Calculated properties

MgYScCo2 (space group I-4m2); HSE06; calculated bandgap 0.00 eV